ordered Ta0.5Nb0.5C (P-6m2), +1.5% biaxial strain in the (10-10) plane by PET-OMat-S (machine-learned potential) => volume 11.9 Å³/atom
Au2In (P63/mmc) by GGA-PBE => volume 19.7 Å³/atom
InBAs2 (R3m) by PET-OMat-S (machine-learned potential) => volume 21.2 Å³/atom
ordered ReS0.5Se1.5 (P3m1) by PBE+D3(BJ) => volume 18.4 Å³/atom